Calculated properties

compound  space group  case  theory  computed E_gap [eV]  experiment
cubic gold (Au)  Fm-3m  +2.4% strain applied along the [110] axis  HSEsol  0.0  unstrained Au (Fm-3m): band gap = 0 eV (a metal, no gap)